crystal  space group  system  theory  remark  result
gaseous Ru(CO)2(PH3)  -  name: dicarbonyl(phosphine)ruthenium  ωB97X-D3(BJ)  -  Hirshfeld charge on Ru 0.08 e; algebraically smallest Hirshfeld charge of an individual carbon monoxide ligand -0.17 e; highest sum of the C and O Hirshfeld charges within one carbonyl ligand -0.10 e; Hirshfeld partial charge on the phosphine ligand 0.18 e
amorphous InGaZnO4  -  Zn atom (bonded to 4 O; 3.32 Å from the defect) at an O vacancy holding one H (charge +1; as H on metal; the missing O was bonded to 1 In and 3 Zn; nearest metals Zn at 1.9 Å, Zn at 2.0 Å, In at 2.0 Å, Zn at 2.8 Å and Zn at 3.3 Å)  DFT (r2SCAN)  not checked against measurements; a learned potential made the glass; includes a lasting rearrangement of the glass; without the cell's charged background, about 0.2 eV higher per unit of positive charge; with the core hole its sign may differ  initial-state Zn 1s core-level binding energy shift relative to the Zn average in the defect-free film -0.01 eV; Zn 1s BE shift (initial state only, same atom, defective minus pristine) -0.03 eV
NHNH* → 2 NH* on Mo(111)  -  -  harmonic transition-state theory on rev-vdW-DF2  this method missed its lab check on barriers  log10(k1/s⁻¹), forward step, T = 200 °C 10.8; log10(k1/s⁻¹), forward step, T = 300 °C 11.2; log10(k1/s⁻¹), forward step, T = 400 °C 11.5; base-10 logarithm of the per-site reverse rate constant in s⁻¹ at 300 °C and unit coverages -7.6; base-10 logarithm of the reactive sticking coefficient at 300 °C 0.0
Si3N4 on polar-face GaN  -  N vacancy (charge -1; 5.1 Å into the amorphous Si3N4 from the interface at the Ga face (0001) of GaN; nearest its centre are Si at 1.4 Å, Si at 1.9 Å and N at 2.6 Å) in a stack  PBEsol on HSE06 geometries  atoms' shifts narrowly missed their lab check; one small model of the interface; includes a wider rearrangement of the stack  N 1s ΔBE due to the defect (initial state, single atom, r = 3.3 Å from the defect centre) -0.59 eV; defect-induced Si 2p core-level binding energy shift (initial-state approximation, single atom at 3.3 Å from the defect centre, lower-valued of 2 groups there) -0.77 eV; defect-induced ΔEB(Si 2p) (initial state, one atom 3.3 Å from the defect center, higher of 2 distinct values there) -0.15 eV
gas-phase oxidative addition of H2 to Ru(C6H6) to form RuH2(C6H6)  -  -  ωB97X-D3(BJ)  -  length of the broken H–H bond at the product geometry 1.86 Å; MBO of the cleaved H–H bond in the product 0.03; length of the newly formed Ru–H bond in the product 1.60 Å; Ru–H Mayer bond order in the product (new bond) 0.90; Hirshfeld partial charge on Ru in the reaction product 0.26 e
amorphous InGaZnO_x (In/Ga/Zn molar ratio 3/2/1)  -  Zn atom (bonded to 5 O; 2.69 Å from the defect) at interstitial H (charge +1; as a hydroxyl; nearest metals In at 2.4 Å, In at 2.6 Å, Ga at 2.6 Å, Ga at 2.6 Å and Zn at 2.7 Å)  HSE06 on r2SCAN geometries  such values missed their lab check; a learned potential made the glass  nuclear quadrupole coupling constant C_Q of ⁶⁷Zn 19.7 MHz
the reaction ZrCp2* → Zr(cyclo[CCHCHCHCH])(Cp)* + H* on Si-terminated ZrSi2(021) (axes c < a < b)  -  -  r2SCAN+rVV10//rev-vdW-DF2  this method puts whole depositions too far uphill  surface reaction energy ΔE, each adsorbate in its own cell -1.29 eV
elementary step SiHN(C(CH3)(NCH3))(CH3)* → SiH* + Me-amd* on CoSi(100) with mixed Co/Si termination  -  Me-amd: N,N'-dimethylacetamidinate  r2SCAN+rVV10//rev-vdW-DF2  not checked against measurements; the slab's lower magnetic state isn't used  surface reaction energy ΔE, each adsorbate in its own cell -0.18 eV
Al substituting for Hf at the 180° domain wall on (110) in ferroelectric orthorhombic (Pca2_1) Hf0.5Zr0.5O2  -  with the tetragonal pattern reversed and the polar layers in register, cations ordered in planes that alternate along c, charge -1, defect at (0, 0, 0) of the non-polar parent's cell, one defect per 74 Å² of wall, wall moving with oxygen crossing the cation plane  LDA on r2SCAN+rVV10 geometries  not checked against measurements; depends on the cell's width; uncorrected for its images' field, which can attract the wall  ΔE‡ of the domain-wall step through the defect, easier direction 0.198 eV; Ea for the wall step through the defect, harder direction 0.331 eV; overall energy barrier for the domain wall to pass the defect, easier direction 0.352 eV; overall DW propagation barrier across the defect site (harder direction) 0.410 eV
a free-standing (110) film of 10 cation layers cut from rock salt (Fm-3m) MgO  -  2×2 cell, with 2 × (O replaced by NH) on each face per 50 Å² cell  PBEsol on r2SCAN+rVV10 geometries  not checked against measurements  E_surf (mean of both faces, relative to the crystal and free NH3 and H2O at 0 K) 3.13 J m⁻²; energy relative to the bulk rock salt (Fm-3m) phase and free NH3 and H2O at 0 K 483.9 meV per cation; formation energy per NH replacing one O of the pristine slab, using NH3 and producing H2O (negative if favorable) 1.180 eV
4H-silicon carbide  -  defect pair of a hydrogen interstitial defect and a nitrogen interstitial defect, 4H polytype, charge 0, Cs symmetry, atom: the defect's N, with 1 C and 2 Si as neighbours  DFT (r2SCAN)  -  ωE (stiffest axis, all other atoms clamped) 1071 1/cm; Einstein wavenumber along the intermediate principal axis (all other atoms fixed) 906 1/cm; single-atom vibrational frequency in the softest direction with all other atoms frozen 330 1/cm
pseudomorphic Ag on Ir(110)  -  2 monolayers  r2SCAN+rVV10  -  Φ 4.19 eV; shortest distance between the first layer and substrate Ir atoms 2.84 Å; net Bader charge per atom of the first layer 0.07 e; top-layer spin magnetic moment per atom (Hirshfeld, absolute value) 0.00 Bohr magnetons; εd − EF (top layer) -4.30 eV
Ti2AlC  P6_3/mmc  boron trapped by the aluminum vacancy, B with 4 Al and 4 Ti neighbors  DFT (r2SCAN)  -  nearest B–Al separation 2.50 Å; nearest B–Ti separation 2.66 Å; off-center displacement of B from the vacancy at the nearest ideal Al site 0.67 Å
hydroxylated (101) face of α-cristobalite SiO2 with 4.9 OH nm⁻² present as single silanols  -  band of the rock of CH3 bonded to Si (the higher in wavenumber of 2 such; 2 modes per cell) at the reacting site after the step O-H* + SiMe2(NMe2)2 → O-SiMe2(NMe2)* + HNMe2, A_cell = 1.6 nm²  DFT-PBEsol  such values missed their lab check in r2SCAN+rVV10; the product may have lower forms  intensity-weighted ⟨ν̃_harm⟩ 814 1/cm
ordered Hf0.5Zr0.5O2  Pc  antimony at the hafnium position, polar orthorhombic phase, Hf and Zr in alternate (001) planes, charge -2, spin 1/2, about C1 symmetry, nucleus: Sb with 5 O at 2.04 to 2.45 Å, part of the defect, 3.32 Å from the atom with the most spin  DD-PBE0 on HSE06 geometries  this charge is never the stable one; a lower, rearranged state exists  ¹²¹Sb NQCC 224 MHz; N↑ − N↓ in the atom's Voronoi cell 0.056 electrons
non-crystalline Ga-Zn oxide of metal composition Ga:Zn = 1:2  -  Zn atom (neighbours O at 1.93, 1.97 and 2.03 Å; nearest metal Zn at 2.78 Å; 1.8 Å from the defect) at an O vacancy (charge +1; the missing O was bonded to 4 Zn; nearest metals Zn at 1.8 Å, Zn at 2.2 Å, Zn at 2.2 Å, Zn at 2.5 Å and Zn at 3.3 Å)  DFT (r2SCAN)  a learned potential made the glass; it may ionize in a larger cell; this form is never the stable one in HSE06  s-like net spin within the atom's PAW radius 0.042 electrons; p-projected spin density integrated over the atomic PAW sphere 0.023 electrons; on-site d spin population (PAW sphere) 0.006 electrons
reaction Ti(CH3CH(CH3)O)* + H* → Ti* + CH3CH(CH3)OH* on N/Ti-terminated TiN(100)  -  -  RPBE//rev-vdW-DF2  the saddle is only one stage's, and another may be higher; DFT didn't follow the whole path  activation barrier from reactants adsorbed at infinite separation 1.41 eV
gaseous GaMe2(iBu)  -  name: isobutyldimethylgallium  ωB97M-V//ωB97X-D3(BJ)  -  energy of the relaxed cation relative to the cation at the neutral geometry -0.97 eV
gas-phase reaction SiMe2(NMe2)2 + NH3 → SiMe(NH2)(NMe2)2 + CH4  -  -  PBE0-D3(BJ)  -  modulus of the imaginary harmonic frequency of the transition structure 826 1/cm; N-H distance of the breaking bond at the TS 1.122 Å; Si-C distance of the breaking bond at the TS 2.486 Å; r‡(C···H), forming 1.627 Å; r‡(Si···N), forming 1.911 Å
interstitial C at the Si-terminated CoSi2(111)/Ta-terminated WC-type TaN(0001) coincidence interface  -  lowest-energy site, one solute atom per 0.86 nm², 7:12 surface unit cell match, twist angle 10.9°, TaN strain -2.2% and -2.2%  DFT (r2SCAN)  an idealized interface, with no sites tried inside the TaN  closest C-Co separation at the solute atom 1.84 Å; closest C-Si separation at the solute atom 1.84 Å; closest C-Ta separation at the solute atom 2.00 Å; Bader charge on the C solute atom -1.98 e; carbon solute atomic volume from Voronoi analysis 10.5 Å³
clean Al(111) surface after uptake of 10.9 I atoms/nm²  -  reaction I(g) → I(surface), A = 0.83 nm² per surface cell  r2SCAN+rVV10  this method missed its lab check; a rebuilt layer, which a real surface needn't reach  avg. reaction energy, zero to current coverage -2.27 eV
thermal ALD of Ru on Ru(0001) from [RuCl2(CO)3]2, then NH3, then H2  -  doses: 10 Pa for 2 s then 100 Pa for 10 s then 100 Pa for 10 s, with 5 s purges  a mean-field microkinetic model on rev-vdW-DF2 (worse than guessing on published processes)  this model missed its lab check; the model has no sink for the precursor's carbon, so any that stays limits growth; self-limited growth  net Ru loading per cycle at T = 200 °C 0.87 atoms/nm²; net Ru loading per cycle at T = 300 °C 1.6 atoms/nm²
gas-phase dissociative ionization e⁻ + As(NMe2)2 → As(NMe2) + NMe2⁺ + 2 e⁻  -  -  ωB97M-V//ωB97X-D3(BJ)  not checked against measurements; a ground state's spin is unsure; the ion is taken intact, though it has a lower isomer  thermodynamic energy threshold E_thr at 0 K 11.16 eV
gaseous IrMe(CO)2⁻  -  doublet, anion of: dicarbonyl(methyl)iridium  ωB97X-D3(BJ)  -  minimum stockholder (Hirshfeld) spin population summed over C and O of one carbonyl ligand 0.10; highest integrated spin density on one carbonyl ligand (Hirshfeld partitioning) 0.22
surface reaction COH(ads) → OH(ads) + C(ads) on Ru/Si-terminated, CsCl-structured RuSi(110)  -  -  RPBE//rev-vdW-DF2  not checked against measurements  surface reaction energy ΔE, each adsorbate in its own cell -0.13 eV
monoclinic zirconia  -  defect pair of fluorine at the oxygen position and the oxygen vacancy, charge 0, spin 1/2, on the O site with 4 Zr at a mean 2.21 Å and the O site with 3 Zr at a mean 2.09 Å, about C1 symmetry, nucleus: Zr with 6 O at 2.06 to 2.26 Å, 3.34 Å from the atom with the most spin  hybrid DFT (HSE06)  hardly checked against measurements for such a metal; much of the isotropic part may be the PAW potential's error; the isotropic part is numerically unsure by about 3 MHz; the orbital term is left out, and may be large; the isotropic part lacks core polarization  ⁹¹Zr Fermi contact term A_iso -11.7 MHz
amorphous Si3N4 with surface densities of 4.3 NH2 and 4.3 NH per nm²  -  reaction N-H* + Mo(NtBu)2(NMe2)2 → N-Mo(NtBu)2(NMe2)* + HNMe2 (Mo(NtBu)2(NMe2)2 = bis(tert-butylimido)bis(dimethylamido)molybdenum) at a full inhibitor layer of acetic acid (bound by AcOH + NH2* → C2H3O2* + NH3; 4.3 per nm²), slab cell with a surface area of 1.16 nm²  HSE06-D3(BJ)//r2SCAN+rVV10  not checked against measurements; an unconfirmed saddle; its edge-sharing tetrahedra may be unusually reactive; one patch of a glass that a learned potential made; the slab has a lower form  ΔETS (vs. separated reactants) 1.43 eV; transition-state destabilization by the inhibitor (positive if raised), inhibited minus uninhibited surface at their respective best sites 1.93 eV
free-standing 2H-MoTe2 monolayer with one Mo atom replaced by vanadium and one H atom adsorbed beside it  -  -  dielectric-dependent range-separated hybrid r2SCAN  the same atoms are lower as another defect; its spin or shape changed in this method; such values missed their lab check  charge-state transition level (+/0) referenced to the VBM 0.12 eV; charge-state transition level (+/0) under the CBM 1.78 eV; ε(+1/0) − E_vac -5.28 eV; charge-state transition level (0/−) referenced to the VBM 1.61 eV; charge-state transition level (0/−) under the CBM 0.29 eV; ε(0/-1) − E_vac -3.79 eV
wurtzite-type Al0.67Sc0.33N(0001) capacitor with Ti-terminated TiN(111) electrodes at zero bias  -  8 cation planes thick, ordered alloy with zigzag chains of the rarer cation, rock-salt TiN strained to fit the film, abrupt single-domain model, with 2/3 N added for each outermost cation at its top interface, polarized away from the top interface  r2SCAN+rVV10  not checked against measurements; the electrode is strained by up to 5.6%; an electrode reconstructed; includes any change in the interface's reconstruction  uncorrected N incorporation energy at the stoichiometric interface, referenced to N2 at 0 K -1.37 eV per N added
Al2Ti  Cmmm  a < b setting  PBEsol + defect scattering theory  not checked against measurements; it's magnetic in only some functionals  residual resistivity per at.% excess Ti in the dilute limit, with Ti_Al antisites at the 2b Al site 32.7 μΩ·cm
gas-phase dissociative ionization e⁻ + ZnMe2(PMe3) → ZnMe(PMe3) + CH3⁺ + 2 e⁻  -  -  PBE0-D3(BJ)//ωB97X-D3(BJ)  not checked against measurements  thermodynamic energy threshold E_thr at 0 K 13.01 eV
amorphous InGaZnO_x (In/Ga/Zn molar ratio 1/1/2)  -  O atom (bonded to 2 In and 2 Zn; 3.17 Å from the defect) at an O vacancy (charge 0; the missing O was bonded to 2 In and 2 Zn; nearest metals Zn at 1.7 Å, In at 1.7 Å, In at 2.3 Å, Zn at 3.0 Å and Ga at 3.5 Å)  HSE06 on r2SCAN geometries  such values missed their lab check; a learned potential made the glass; the structure isn't a minimum in HSE06  nuclear quadrupole coupling constant C_Q of ¹⁷O -2.39 MHz